DFT results

monoclinic HfTaSi₂O₈ (#12), ε_biax = -2.25% in the (100) plane, all other strains zero; r²SCAN+D3(BJ); E(ε) − E(0): 16.29 meV atom⁻¹; avg. in-plane stress (+ = tension): -9.959 GPa
Y2Sc5InN8 (Cmmm), +2.25% shear strain between [010] and [001]; PET-OMat-S (machine-learned potential); E(ε) − E(0): 2.547 meV atom⁻¹; shear component of the stress tensor: 2.877 GPa
orthorhombic K₃TaNb₂O₉ (#65), uniaxial strain ε = +0.5% along [010]; DFT (PBEsol); E(ε) − E(0): 0.229 meV atom⁻¹; uniaxial stress σ (positive in tension): 1.370 GPa
Na2BiSbO6 (R3), +1% biaxial strain in the (0001) plane; DFT (PBE); E(ε) − E(0): 1.819 meV atom⁻¹; avg. in-plane stress (+ = tension): 2.237 GPa
monoclinic MnFeNi₂ (#12), +2% strain along [100], no Poisson relaxation; MEAM (force field) (remark: not the ground state); E(ε) − E(0): 3.906 meV atom⁻¹; uniaxial stress σ (positive in tension): 5.282 GPa
cubic scandium nitride, uniaxial strain ε = +2% along [001]; RPBE; E(ε) − E(0): 4.021 meV atom⁻¹; uniaxial stress σ (positive in tension): 5.481 GPa
In3Ga3NAs5 (Pm), +0.8% uniaxial strain along [001]; DFT-LDA; E(ε) − E(0): 0.558 meV atom⁻¹; uniaxial stress σ (positive in tension): 0.990 GPa
Pu2C3-type lanthanum sesquicarbide, -1.5% strain along [111], no Poisson relaxation; MACE-MPA-0 (machine-learned potential); E(ε) − E(0): 1.708 meV atom⁻¹; uniaxial stress σ (positive in tension): -2.152 GPa